First-principles data

| crystal | case | theory | remark | result |
|---|---|---|---|---|
| amorphous SiO2 surface with 1.4 free OH/nm² | etch step (*O)3SiF + HF(g) + H2O(g) → (*O)2SiF2 + *OH + H2O(g) (HF breaking the Si-O back bond, with H2O as the proton's relay), reacting Si: initial d(Si-F) = 1.58 Å, d(Si-O) = 1.62, 1.64, 1.66 Å, 1.66 Å bond broken, 1.45 nm² supercell | r2SCAN+rVV10 | one patch of a glass that a learned potential made; one site of one small amorphous model; other bonds change too; the surface is metastable, as it has a lower form | bond length d_Si–F in the product for the bond formed in the reaction 1.59 Å; bond length d_O–H in the product for the bond formed in the reaction 0.96 Å |
| Si(100)-2×1 with each dimer capped by one NH2 and one H and all NH2 aligned along one side of the row | etch step (*Si)2(*SiH)Si(NH2) + HF(g) + H2O(g) → (*Si)2(*SiH)SiF + H2O(g) + NH3(g) (HF replacing NH2, with H2O as the proton's relay), 1.18 nm² surface cell | r2SCAN+rVV10 | - | bond length d_Si–F in the product for the bond formed in the reaction 1.63 Å |